Calculated properties

Q: What does hybrid DFT (HSE06) give for O interstitial in amorphous In-Zn-O (In:Zn = 5:1) (site hosting a peroxo group at defect charge 0, each O bound to two In (2.11, 2.17 Å for one and 2.12, 2.16 Å for the other), Fermi level at the bottom of the conduction band, with respect to 1/2 O2) (remark: a learned potential made the glass; not checked against measurements, and a related check on crystals missed; a single hole may be bound too weakly; one site in one model; includes a lasting rearrangement of the glass; a lower form of another sort isn't counted)?
A: The formation energy at charge -1 is 1.17 eV.

Q: What does PBEsol ΔSCF on r2SCAN+rVV10 geometries give for a surface Cu atom (bonded to 9 Cu, and to N of the adsorbate; 0.1 Å above the adsorbate-free surface's top heavy atom; one of 3 alike) beside intact adsorbed NO on clean (111) surface of copper (coverage = 1.14/nm2)?
A: The Cu 2p3/2 binding energy (referenced to the Fermi level, calibrated to one measured line) is 932.81 eV and the Cu 2p3/2 binding energy shift relative to the substrate peak is 0.00 eV.

Q: What does r2SCAN+rVV10 give for perovskite SrTiO3 with 1 substitutional Zn_Ti and 1 V_O in 8 formula units (space group P1, fully optimized lattice, most stable atomic arrangement found) (remark: not checked against measurements; its symmetry isn't settled)?
A: The Ti-site ECoN is 5.8, the maximum deviation of titanium from its ideal crystallographic position is 0.16 Å, the average Zn bond length is 2.000 Å, the shortest nearest-neighbour bond length at Zn sites is 1.983 Å, the Zn-site ECoN is 5 and the maximum deviation of zinc from its ideal crystallographic position is 0.01 Å.

Q: What does r2SCAN-D4//ωB97X-D3(BJ) give for the gas-phase dissociative ionization e⁻ + B(OMe) → B⁺ + OCH3 + 2 e⁻ (remark: not checked against measurements)?
A: The thermodynamic threshold energy at 0 K is 14.81 eV.

Q: What does r2SCAN+rVV10 give for the reaction Hf-O + H2O → Hf-OH + H-O of one molecule with one Hf-O bond in amorphous phase of HfSiO4 (at one 1.98 Å bond picked as typical, with the attacked Hf bonded to 6 O, and the leaving O to 1 Si and 1 Hf at an angle of 134° to the bond, in the product) (remark: a learned potential made the glass; other bonds change too; the attacked bond doesn't fully break)?
A: The Bader charge on the attacked Hf atom is 2.73 e, the partial charge (Bader) on the leaving O is -1.47 e, the partial charge (Bader) on the molecule's O is -1.31 e and the Bader charge on the transferred H atom is 0.66 e.

Task: estimate the optB88-vdW//rev-vdW-DF2 result for the CHC(O)CHC/Mo(110) adsorption system (remark: the same calculation in rev-vdW-DF2 missed its lab check).
Answer: formation energy relative to CH4(g), H2O(g) and H2(g) 3.18 eV

Task: estimate the ωB97X-D3(BJ) result for gaseous SeOBr⁻ (triplet, anion of: bromooxoselenium) (remark: a ground state's spin is unsure).
Answer: interatomic distance d(Se-O) 1.657 Å, interatomic distance d(Se-Br) 3.043 Å and Br–Se–O angle 180 degrees

Task: estimate the transition-state theory on r2SCAN+rVV10 result for the reaction MoO2Br2 → MoOBr2* + O* on bare TiSi2 (C54) (001) (at a gas pressure of 10 Pa, in a 1.57 nm² simulation cell) (remark: this method missed its lab check on sticking probabilities; a higher saddle may lie on the way; includes a rearrangement of the surface; other bonds change too; the slab has a lower form; with estimated vibrations).
Answer: log10 of the pre-exponential factor for the reaction from the adsorbed state in s⁻¹ at 250 °C 13.0 and log10 of the rate constant from the adsorbed state in s⁻¹ at 250 °C 10.7

Q: What does DD-RSH-CAM give for Gd at a substitutional site (Gd_Si) in silicon-I (remark: not converged with the cell's size; a charge may not be stable; this method missed its lab check on levels)?
A: The ZPL position for hole capture by a center of charge -1 is 0.60 eV.

Task: estimate the r2SCAN on PBEsol geometries result for a random distribution of interstitial hydrogen in Ta (tantalum metal) in Im-3m, cubic (c = 3.0/100 per lattice site).
Answer: estimated relative weight of Ta states in the Fermi-level PDOS 100 % and estimated relative weight of H states in the Fermi-level PDOS 0.0 %

Q: What does DFT (PBEsol) give for the band of the torsion of OH bonded to Hf (the lower in wavenumber of 2 such; one mode per cell) on a-HfO2 (6.7 OH/nm²) (simulation cell of 1.2 nm²) (remark: not checked against measurements; one small patch, and a learned potential made the glass; less sure, as it couples to atoms that were held)?
A: The IR band intensity per simulation cell (electric field along the surface normal) is 37 km/mol.

Task: estimate the rev-vdW-DF2//r2SCAN+rVV10 result for the reaction Al* + F* + SiH4(g) → AlH* + SiH3F(g) at a top Al atom (originally bonded to 4 F and 2 O) on amorphous-phase AlOF (with surface reconstruction, 1.39 nm² surface cell) (remark: not checked against measurements; one site of one small amorphous model).
Answer: reaction energy ΔE for taking up the ligand 0.76 eV

Q: What does r2SCAN+rVV10 give for Zr(NEtMe)4 adsorbed on β-Si3N4(0001) with 6.0 NH2 and 6.0 NH per nm² (undissociated, 0.67 molecules/nm²)?
A: The Bader net charge on the adsorbed molecule or its fragments is 0.01 e and the E_vac(after adsorption) − E_vac(before adsorption) is -0.08 eV.

Q: What does hybrid DFT (HSE06) give for Mg at an interstitial site (Mg_i) in rhombohedral molybdenum(IV) sulfide (remark: a lower state may be missing; a less sure level; may be too deep; a charge may not be stable; this method missed its lab check)?
A: The transition level ε(2+/+) measured from the VBM is 1.00 eV, the transition level ε(2+/+) measured down from the CBM is 0.34 eV, the transition level ε(+/0) measured from the VBM is 1.19 eV and the transition level ε(+/0) measured down from the CBM is 0.15 eV.

Task: estimate the CCSD(T)//ωB97X-D3(BJ) result for the gas-phase reaction e + GeCl2I → GeCl2 + I⁺ + 2e (remark: not checked against measurements).
Answer: thermodynamic threshold energy at 0 K 10.97 eV

Task: estimate the r2SCAN on HSE06 geometries result for Ti at an interstitial site (Ti_i) in hexagonal gallium(III) nitride (charge +2, spin 1, about C3v symmetry, nucleus: Ti with 6 N at 2.12 to 2.34 Å and 6 Ga at 2.34 to 2.65 Å, part of the defect and with the most spin) (remark: transition-metal guests' couplings missed their lab check; the orbital term is left out, and may be large; in a test radical the isotropic part was over 25% off the all-electron value).
Answer: axial component of the ⁴⁷Ti hyperfine tensor, (A∥ − a_iso)/2 3.46 MHz

Q: What does DFT (r2SCAN) give for O vacancy in the vicinity of the a-SiO2/a-ZrO2 interface (2.7 Å from interface 1 on the amorphous ZrO2 side, bonded to 3 Zr atoms, E_F at the valence-band top of amorphous ZrO2, relative to molecular O2) (remark: one site in one model; includes a wider rearrangement of the stack; not converged with the cell's size; a lower structure may be missing; not checked against measurements)?
A: The formation energy of the defect with charge q = +2 is -1.83 eV.

Task: estimate the r2SCAN+rVV10 result for ZrO2:Ba (Pca2₁, 3.12% cation-site substitution, 1.56% of O sites vacant for charge balance) ((001)-oriented film at -3% epitaxial strain, biaxial, one Zr31BaO63 special quasirandom structure, uniform switching through the t-phase) (remark: not checked against measurements; the reversed state isn't stable).
Answer: barrier toward the tetragonal phase 45.5 meV per formula unit

Task: estimate the optB88-vdW//r2SCAN+rVV10 result for tetrakis(dimethylamido)hafnium adsorbed on a full inhibitor layer of acetic acid (bound by AcOH + OH* → C2H3O2* + H2O; 3.4 per nm²), less one molecule per cell, on amorphous SiO2 surface with an OH density of 4.1 nm⁻² (supercell area of 1.45 nm²) (remark: not checked against measurements; one patch of a glass that a learned potential made; the slab has a lower form).
Answer: molecular adsorption energy (negative if bound) -1.18 eV

Task: estimate the a mean-field microkinetic model on RPBE//rev-vdW-DF2 (worse than guessing on published processes) result for the thermal ALD process for MoSi2 with MoOCl4 as the first precursor and SiH3CH3 as the second reactant on Si-terminated tetragonal MoSi2(112) (doses: 10 Pa for 2 s then 100 Pa for 10 s, with 5 s purges) (remark: this model missed its lab check; some by-products' volatility is assumed; saturation is unsure, as dense layers rebuild the surface; no growth of MoSi2, with solid SiO2 favoured; that may be false, as this functional puts deposition too far uphill).
Answer: net Mo gain per ALD cycle at a substrate temperature of 100 °C -0.0096 atoms/nm² and net Si gain per ALD cycle at a substrate temperature of 100 °C -0.019 atoms/nm²

Task: estimate the r2SCAN on r2SCAN+rVV10 geometries result for intact adsorbed SiMe3Cl on clean (0001) surface of cobalt (coverage = 1.19/nm2) (remark: at best metastable, as a reacted form is lower).
Answer: work function (WF) of the surface with the adsorbed species 3.94 eV

Task: estimate the HSE06-D3(BJ)//r2SCAN+rVV10 result for the reaction SiH3* → SiH3(g) (desorption of a radical) at a surface Si atom on 4H-SiC(0001) with H on all other sites (H adsorbed on a neighbouring Si atom, 0.98 nm² slab cell) (remark: not checked against measurements).
Answer: E_des 3.39 eV

Q: What does PBEsol (partly with r2SCAN force constants) + T-matrix and Boltzmann transport give for Zn on the In site (Zn_In) in bixbyite indium sesquioxide (In site with C2 symmetry, charge state -1, free-carrier scattering neglected, defect concentration 1 × 10²⁰ cm⁻³) (remark: the same calculation in r2SCAN missed its lab check on dopants that give free carriers; the defect's scattering is probably a little low)?
A: The reduction in lattice thermal conductivity at 300 K is 3.8 % and the additional thermal resistivity at 300 K is 3.1 m K/kW.

Task: estimate the r2SCAN+rVV10 result for an unsupported 8-cation-layer (101) slab cleaved from ferroelectric o-Hf0.5Zr0.5O2 (Pca21) (alternating hafnium and zirconium planes, polar along c, strained +1.5% in both in-plane directions, both faces bare) (remark: not checked against measurements; it may have no barrier to the lower form; only metastable).
Answer: average bond length d_avg of O coordinated to 2 metal atoms at the surface with positive polarization charge 2.01 Å, avg. Bader charge of O (CN = 2, +P surface) -1.25 e, average bond length d_avg of O coordinated to 3 metal atoms at the surface with positive polarization charge 2.15 Å and avg. Bader charge of O (CN = 3, +P surface) -1.32 e